PBEsol run on AsMgPV (space group P-6m2, hexagonal), superlattice, 2/2 stacking finished: DOS within ~0.4 eV of EF = 0.473 states/eV per atom, spin polarization around the Fermi energy = -12.55 %, largest atomic spin magnetic moment = 0.743 μB
MACE-MPA-0 (machine-learned potential) run on Ce2I2Te, nanosheet (remark: doubtful: it includes the strain energy of another functional's geometry) finished: formation enthalpy = -1.43 eV atom⁻¹
SevenNet-l3i5 (machine-learned potential) run on LiO3Ti2 (space group P-3m1, trigonal) finished: formation enthalpy = -2.56 eV atom⁻¹
PET-MAD-S 1.6+D3(BJ) (machine-learned potential) run on Cd2S3TeZn2 (space group Pmm2, orthorhombic) finished: K0 = 61 GPa
PBE+D3(BJ) run on AlGaIn2Sb4 (space group R3m, rhombohedral), superlattice, 1/1 stacking finished: K0 = 46 GPa
PBEsol run on AgLi2Sb (space group F-43m, cubic) finished: formation enthalpy = -0.48 eV atom⁻¹
LDA run on S2Sn, nanosheet, parallel bilayer, S-on-Sn stacking finished: valence band maximum below the vacuum level = 6.90 eV
GW (G0W0@PBE) run on cubic O3SrTi finished: theoretical band gap = 3.27 eV [measured: band gap = 3.2 eV (cubic perovskite)]